DFT results

Formula; Space group; System; Method; Remark; Result
Rh; Fm-3m; (001) surface, 13.2 Å film; DFT-PBEsol; -; E_surf 2.75 J m-2
Hf2Zr2VS10; C2/m, monoclinic; Ti-for-Zr substitution (Ti(Zr)), 1 of 4 replaced; TASK; -; "total magnetic moment per cell 2 μ_B; highest spin moment of any atom 1.381 μ_B"
Pd2AgSn; Fm-3m, cubic; (1 1 0) slab, 4.5 Å thin film; DFT-r2SCAN; -; density of states within about 0.2 eV of the Fermi energy 0.405 states/eV per atom
VPd14Ga; P4/mmm, tetragonal; neutral Pd vacancy (Vac(Pd)) (site 3 of 5), 32-atom cell, chemical potentials of the pure elements; MACE-MPA-0 (machine-learned potential); -; defect formation enthalpy ΔH_f 1.39 eV
Sr2Rh4GeSb3; P-4m2, tetragonal; -; DFT-r2SCAN; -; "cell parameter a 4.451 Å; cell parameter along the c axis 10.71 Å"
ZrNiSi2; Cmcm; Cu substituting for Ni, 1 in 8; SOGGA; doubtful: it includes the strain energy of another functional's geometry; substitution energy E_sub 1.44 eV
Ag3GaBi3S8; R-3m; neutral Ag interstitial, 30-atom cell; r2SCAN-L; -; density of states within about 0.4 eV of the Fermi energy 0.237 states/eV per atom
Rh3Cu7; C2/m, monoclinic; (1 1 0) slab, 3.5 Å thin film; DFT-r2SCAN; -; density of states within about 0.2 eV of the Fermi energy 1.180 states/eV per atom
Ca3MgIn4; P4/mmm; (110) surface, 5.3 Å film; DFT-HSE06; doubtful: it includes the strain energy of another functional's geometry; E_surf 0.57 J m-2
Cd5S4Se; I-4, tetragonal; -; DFT-PBEsol; -; wavenumber of the lowest-lying optical phonon at the Brillouin zone centre (negative if imaginary) 52.90 cm^-1
Y3Sc4AlN8; P2, monoclinic; neutral Y vacancy (V(Y)) (site 2 of 3), 32-atom simulation cell; AK13; doubtful: the moment doesn't fit the electron count, so bands are partly filled on this k-mesh; "total magnetic moment per cell 2.441 μ_B; highest spin moment of any atom 0.291 μ_B"
Zr2GaN; R3m; -; DFT-PBEsol; without LO-TO splitting; maximum zone-center phonon frequency (no LO-TO splitting) 530 cm^-1
InNiBi; F-43m, cubic; -; DFT-PBEsol; -; wavenumber of the lowest-lying optical phonon at the Brillouin zone centre (negative if imaginary) 119.1 cm^-1
yttrium fluoroselenide (YSeF); P4/nmm, tetragonal; Cl-for-F substitution (Cl(F)), 1 of 16 replaced; SevenNet-l3i5 (machine-learned potential); -; substitution energy E_sub 3.22 eV
VMoF6; R-3, rhombohedral; (10-10) slab, 7.4 Å thin film; LDA+U; -; EA 5.77 eV
Pd8Cu3; C2/m; (001) surface, 9.4 Å film; DFT-r2SCAN; -; WF 4.56 eV
SnGe3Si; P1, triclinic; neutral antisite Sn on the Ge sublattice (Sn(Ge)) (next to 1 Si and 3 Sn), 30-atom simulation cell; DFT-PBEsol; -; "mean outward relaxation of the nearest neighbours around the defect 0.136 Å; maximum atomic displacement in the host lattice 0.138 Å"
MnFeCoNi; I-4m2, tetragonal; neutral antisite Fe on the Ni sublattice (Fe(Ni)), 32-atom cell, chemical potentials of the pure elements; DFT-PBEsol; doubtful; defect formation enthalpy ΔH_f -0.05 eV
Zr3CAs; Cmcm, orthorhombic; -; PET-OMAD-S (machine-learned potential); -; bulk elastic modulus 143 GPa
Bi2Sb4Se9; P-1, triclinic; -; r2SCAN+D3(BJ); -; CBM effective mass 0.14 mₑ
La3N2S; P-3m1, trigonal; (11-20) slab, 7.6 Å thin film; DFT-HSE06; -; density of states within about 0.2 eV of the Fermi energy 0.402 states/eV per atom
CaPbHf2O6; Imm2, orthorhombic; neutral antisite Ca on the Pb sublattice (Ca(Pb)), 40-atom simulation cell; DD-RSH-CAM; -; "theoretical widest band gap in the vicinity of the Fermi level 5.453 eV; theoretical ε(lowest unoccupied) − ε(highest occupied) 5.453 eV"
Pd5Au4Ag2; P-1, triclinic; -; DFT-PBEsol; -; bulk elastic modulus 177 GPa
Pb6STe5; P-3m1, trigonal; (10-10) slab, 7.8 Å thin film; DFT-HSE06; -; EA 4.01 eV
Nb2CSe2; P-3m1; neutral Nb interstitial, 35-atom cell, from the pure elements; DFT-HSE06; doubtful: it includes the strain energy of another functional's geometry; defect formation enthalpy ΔH_f 1.43 eV
SrLaTeSe; R3m, rhombohedral; -; r2SCAN-L; -; density of states within about 0.4 eV of the Fermi energy 0.519 states/eV per atom
MgSc2Pd4Sn; R-3m, rhombohedral; neutral Pd vacancy (V(Pd)) (next to 3 Mg, 6 Pd, 4 Sc and 1 Sn), 32-atom simulation cell; DFT-r2SCAN; -; "mean outward relaxation of the nearest neighbours around the defect -0.003 Å; maximum atomic displacement in the host lattice 0.072 Å"
Hf2ZrCoCu2Al3; Amm2, orthorhombic; (1 1 0) slab, 3.7 Å thin film; DFT-r2SCAN; -; "average distance from each atom to its closest neighbor 2.453 Å; extent of the slab's atomic coordinates along the surface normal 3.416 Å; minimum atomic pair distance r_min 2.398 Å"
TlHgGaF6; P312; -; SevenNet-l3i5 (machine-learned potential); -; bulk elastic modulus 29 GPa
Ag8Al; I4/mmm; (100) surface, 4.3 Å film; EAM (force field); -; E_surf 1.11 J m-2
InHfZr4N4; Cm, monoclinic; -; BEEF-vdW; -; "density of states within about 0.4 eV of the Fermi energy 0.547 states/eV per atom; energy of mixing ΔE_mix (reference states: InHf5N4 and InZr5N4, both in space group C2/m) -5.888 meV per atom"
MgHgO2; R-3m, rhombohedral; In-for-Mg substitution (In(Mg)), 1 of 13 replaced; DFT (LDA); doubtful: it includes the strain energy of another functional's geometry; substitution energy E_sub 2.56 eV